Calculated properties

We ran PBEsol on O interstitial at the Σ27 boundary joining (1 -4 1) and (-11 -4 5) planes of two bcc Mo grains, asymmetric, misorientation 35.4° (site ranked 3 of 87 from the most stable by a learned potential, 0.79 solute atoms per nm²) (remark: not checked against measurements) and found that its E_seg relative to the most stable site in bulk Mo (negative if bound) is -2.49 eV. When Si on Hf's site in HfZrO4 in Pc (polar orthorhombic phase, Hf and Zr in alternate (001) planes, charge +1, spin 1/2, about C1 symmetry, nucleus: O with 1 Hf at 2.04 Å, 1 Zr at 2.14 Å and 1 O at 2.31 Å, with the most spin) is calculated with HSE06, the isotropic hyperfine parameter a for ¹⁷O is -43.7 MHz, the ¹⁷O anisotropic HFCC A_aniso (A∥ = A_iso + 2A_aniso) is -111 MHz, the electric quadrupole interaction constant eQV_zz/h of O-17 is -12.1 MHz, the EFG asymmetry parameter η is 0.30, the site spin magnetisation (Voronoi-cell integration) is 0.722 electrons and the s contribution to the site's PAW-sphere spin magnetisation is 0.011 electrons. When Cl adsorbed on clean Ag(100), coverage 9.0 nm⁻² (1.33 nm² cell) is calculated with r2SCAN+rVV10 (remark: a rebuilt layer, which a real surface needn't reach), the pre-modification mean Bader charge of surface Ag that becomes bonded to 2 added Cl is -0.02 e, the mean atoms-in-molecules (AIM) Bader charge after the modification for surface Ag having 2 added Cl in its coordination shell is 0.25 e, the ⟨d(Ag–Ag)⟩ of the intact back bonds before modification for surface Ag bonded to 2 of the added Cl atoms is 2.872 Å and the mean Ag–Ag back-bond length after modification, intact back bonds of surface Ag bonded to 2 added Cl is 2.876 Å. When the reactant complex of the gas-phase reaction Hf(MeCp)2(CH3)2 + HOSiH2OSiH2OH → Hf(OSiH2OSiH2OH)(MeCp)(CH3)2 + MeCpH (singlet; path: direct proton transfer from the second OH; second reactant: a molecular model of a pair of neighbouring silanols; surface modeled: silica; MeCpH: 1-methylcyclopentadiene) is calculated with PW6B95-D3(BJ)//ωB97X-D3(BJ) (remark: not checked against measurements), the ΔH(298 K) relative to separated reactants is -33.8 kJ mol⁻¹. When the reaction O-H* + HfCl4 → O-HfCl3* + HCl at a full inhibitor layer of bis(dimethylamino)dimethylsilane (bound by SiMe2(NMe2)2 + 2 H* → SiC4H13N* + C2H7N; 2.0 per nm²), less one molecule per cell, on amorphous WO3 with 4.1 OH per nm² (a model of tungsten's native oxide) (1.46 nm² cell, gas at 10 Pa) is calculated with transition-state theory on r2SCAN+rVV10 (remark: not checked against measurements; an unconfirmed saddle; one patch of a glass that a learned potential made; with estimated vibrations), the Ea(from adsorbed state, 250 °C) in the Arrhenius rate law is 0.61 eV, the lg(A/s⁻¹) for the forward reaction of the adsorbed reactant, T = 250 °C is 13.1, the log10(k/s⁻¹) from the adsorbed state at 250 °C is 7.3, the lg(k_rev/s⁻¹), T = 250 °C is 6.6 and the log10 of the reaction probability at 250 °C is 0.0. We ran CCSD(T)//PBE0-D3(BJ) on the gas-phase reaction Te(OMe)2 + H2O → Te(OH)(OMe) + MeOH (remark: not checked against measurements; the barrier from the reactants' complex may be much higher) and found that its Δ‡H (one step, 298 K, from separated reactants) is 54.9 kJ mol⁻¹. We ran RPBE on rescaled r2SCAN geometries on an unsupported (100) film with a thickness of 1.16 nm, made of Ir in Fm-3m (6 atomic layers) (remark: not checked against measurements) and found that its energy ΔE above the bulk crystalline phase (T = 0 K) is 0.410 eV/atom and its surface excess energy based on nominal area at 0 K is 2.61 J m⁻². We ran DD-r2SCAN on the F_{O}–Si_{La} center in A-type La2O3 (in its lowest form at each charge) (remark: not checked against measurements) and found that its minimum eigenvalue of the elastic dipole tensor P(q = +2), electron chemical potential at the VBM (positive for a defect that expands the host) is -12.4 eV, its median eigenvalue of Pij for q = +2 and EF = Ev (positive = lattice expansion) is -9.2 eV and its P1 in the +2 charge state for EF = Ev (elastic dipole principal values ordered P1 ≥ P2 ≥ P3, positive for dilatation of the crystal) is 5.0 eV. When MoO2Cl2 adsorbed on a full inhibitor layer of butylphosphonic acid (bound by BuPO3H2 + OH* → PC4H10O3* + H2O; 0.7 per nm²) on model SiOCH: methylated a-SiO2, 2.8 Si-CH3 nm⁻², 1.4 OH nm⁻² (1.45 nm² cell, gas at 10 Pa) is calculated with transition-state theory on HSE06-D3(BJ)//r2SCAN+rVV10 (remark: not checked against measurements; one patch of a glass that a learned potential made; the slab may have a lower form; with estimated vibrations), the log10 of the equilibrium fractional coverage of the molecular (non-dissociated) precursor state at 400 °C, ignoring its reactions is -6.0. We ran rev-vdW-DF2 on r2SCAN+rVV10 geometries on the reaction Si-CH3 + NH3 → Si-NH2 + CH4 of one molecule with one Si-CH3 bond in Si40C44H60 model of a-SiC:H at 42 at% H (at one 1.88 Å bond picked as typical, with the attacked Si bonded to 4 C, and the leaving C to 3 H and 1 Si at angles of 106°, 108° and 120° to the bond) (remark: not checked against measurements; the glass is a bond-switching model) and found that its pre-reactive complex energy relative to the separated reactants (free molecule and empty glass) is 0.08 eV. We ran r2SCAN on the (22-41) twin boundary in WC-type WC (remark: not checked against measurements) and found that its grain boundary formation energy is 4.178 J m⁻² and its excess volume per unit area is 0.27 Å. We ran LAK on r2SCAN geometries on an O atom (bonded to 3 In and 1 Ga; 3.37 Å from the defect) at an O vacancy holding two H (charge +2; as one H on metal and a hydroxyl; the missing O was bonded to 4 In; nearest metals In at 2.1 Å, In at 2.2 Å, In at 2.3 Å, In at 2.3 Å and In at 3.4 Å) in amorphous In-Ga-Zn-O (In:Ga:Zn = 10:1:1) (remark: such values missed their lab check; a learned potential made the glass) and found that its ¹⁷O QCC (C_Q) is -2.22 MHz.